Computed values

RuW$_6$Ta [P4/mmm] was studied in HSE12s, where its mean atomic volume equals 15.7 A^3/atom. Rh$_2$CoSe$_2$O$_2$ [Imma] was studied in DFT-r2SCAN, where its heat of formation equals -0.49 eV/atom. Within DFT-PBEsol, CoFeSi [Pnma] (external pressure of 2.5 GPa) is found to have a mean atomic volume of 10.2 A^3/atom. Lu$_2$C [R-3m] was studied in DFT-PBEsol, where its density of states N(E) averaged over approximately E$_F$ ± 0.2 eV equals 0.763 states/eV per atom, its mean Fermi speed equals 2.281 10⁵ m/s, its Voigt–Reuss–Hill shear modulus equals 39.06 GPa, its Hill-averaged Young's modulus equals 99.69 GPa, its elastic stiffness coefficient c$_{11}$ equals 175.5 GPa and its elastic stiffness coefficient c$_{12}$ equals 53.40 GPa. Within DFT-r2SCAN, HZn$_2$PS$_5$ [P-1] is found to have a heat of formation of -0.50 eV/atom. Within DFT-HSE06, RuTiBa$_4$O$_8$ [Cmmm] (cell parameters taken from Sr$_4$TiRuO$_8$) is found to have a maximum atom-resolved spin moment of 1.458 μ_B. CoPd4Zn [P4/mmm] (at 6 GPa) was studied in DFT-PBEsol, where its mean atomic volume equals 13.3 A^3/atom. CoPtNi2Si4 [Pm] (+1% uniaxial strain along [100]) was studied in DFT-r2SCAN, where its cell length a equals 5.260 Å, its cell parameter along the b axis equals 3.337 Å, its c lattice constant equals 5.758 Å, its volumetric mass density equals 7.949 g/cc, its mean nearest-neighbor separation equals 2.292 Å and its shortest Co nearest-neighbour distance equals 2.295 Å. A15 Mo$_3$Ge was studied in DFT-r2SCAN, where its density of states N(E) averaged over approximately E$_F$ ± 0.2 eV equals 0.498 states/eV per atom. Within DFT-PBEsol, Cu3Ge [Pm-3m] (+2.25% shear strain between [001] and [110]) is found to have a density of states N(E) averaged over approximately E$_F$ ± 0.2 eV of 0.310 states/eV per atom, a mean Fermi speed of 9.797 10⁵ m/s, an energy difference ΔE with respect to the unstrained lattice of 1.430 meV per atom and a shear stress σ$_s$ of 1.609 GPa. Fe$_2$CrCSn [P4/mmm] (+1% (001) biaxial strain) was studied in rVV10, where its mean atomic volume equals 12.3 A^3/atom. CoZrGe [P6$_3$/mmc] was studied in DFT-PBEsol, where its mean atomic volume equals 15.2 A^3/atom. Within DFT-r2SCAN, Ag$_2$SrTe$_2$ [P-3m1] (remark: doubtful: the cell is unstable against strain in DFT) is found to have an elastic stiffness coefficient c$_{11}$ of 66.58 GPa, an elastic stiffness coefficient c$_{12}$ of 33.65 GPa, an elastic stiffness coefficient c$_{13}$ of 30.83 GPa, an elastic stiffness coefficient c$_{33}$ of 66.03 GPa and an elastic stiffness coefficient c$_{44}$ of -8.28 GPa. GaAgOS [P2$_1$/c] was studied in DFT-r2SCAN, where its mean atomic volume equals 18.2 A^3/atom. ZnMg$_5$Se$_3$Te$_3$ [P3m1] (+0.75% (11-20) biaxial strain) was studied in DFT-HSE06, where its perpendicular strain ε$_⊥$ along the (11-20) normal equals -0.681 %. Zr$_2$NbCr$_3$N$_6$ [P3m1] was studied in DFT-HSE06, where its total magnetic moment per atom equals 0.60 Bohr magnetons per atom. NbWCN [Pm] (-0.5% biaxial strain in the (001) plane) was studied in PET-MAD-S 1.6 (machine-learned potential), where its mean atomic volume equals 12.8 A^3/atom. LuCu5 [F-43m] was studied in r²SCAN+SOC, where its mean atomic volume equals 13.7 A^3/atom. C$_6$H$_{12}$O$_6$Re$_2$S$_2$ [P-1] (external pressure of 2 GPa) was studied in DD-PBE0, where its calculated E$_g$ equals 4.17 eV. Pd$_3$CoGe$_2$ [P3m1] (cell parameters taken from CoNi$_3$Ge$_2$) was studied in DFT-PBEsol, where its density of states N(E) averaged over approximately E$_F$ ± 0.4 eV equals 0.462 states/eV per atom. Within DFT-PBEsol, Ir$_2$MoMg [P4/mmm] is found to have a calculated E$_g$ of 0.00 eV. WMoNb$_2$Se$_8$ [Pm] (+2% (001) biaxial strain) was studied in rev-vdW-DF2, where its density of states N(E) averaged over approximately E$_F$ ± 0.4 eV equals 0.424 states/eV per atom, its energy difference ΔE with respect to the unstrained lattice equals 9.376 meV per atom and its average in-plane stress (σ$_{xx}$ + σ$_{yy}$)/2 (tensile > 0) equals 3.693 GPa. Within B1WC, Cd4AsSe2I [Aem2] (remark: doubtful: it includes the strain energy of another functional's geometry) is found to have an energy difference ΔE with respect to the I-42m ordered configuration of 4.249 meV per atom. Within DFT-r2SCAN, BiSb$_3$S$_3$Te$_3$ [Imm2] is found to have a density of states N(E) averaged over approximately E$_F$ ± 0.2 eV of 0.533 states/eV per atom.